DFT results

We ran HSE06 hybrid DFT on NaInSi2O6 clinopyroxene (001) (10.3 Å film) and found that its γ_surf is 1.24 J/m^2. We ran HLE16 on the (001) surface of RuAsTe [P21/c] (14.7 Å film) and found that its vacuum work function is 5.60 eV. We ran r2SCAN meta-GGA on Hg2Zn2STe3 (010) [No. 8] (8.7 Å film) and found that its γ_surf is 0.17 J/m^2. We ran HSE06 hybrid DFT on InSb2O4Br [No. 123] and found that its theoretical largest gap near E_F is 1.776 eV and its theoretical energy gap between occupied and unoccupied states is 1.776 eV. We ran DFT (PBEsol) on a platinum atom occupying a nickel lattice site (Pt_{Ni}) (site 1 of 2) in HfTaNi6 [No. 187] (1 in 18) and found that its substitution energy E_sub is -0.63 eV. We ran HSE06 hybrid DFT on a silver atom occupying an iron lattice site (Ag_{Fe}) (site 1 of 6) in Fe6CoNi3 [No. 99] (16.7% Ag) and found that its total magnetic moment per cell is 19.83 μB and its largest local magnetic moment (spin contribution) is 3.421 μB. We ran r2SCAN meta-GGA on Li3CdTi4Al4Ga4 [Fmm2] and found that its volume is 15.6 Å3/atom. When Mg substituting for Al in Nb4AlC3 [P63/mmc] (16.7% Mg) is calculated with DFT (PBEsol), the average DOS within approximately ±0.4 eV of the Fermi level is 0.272 states/eV per atom.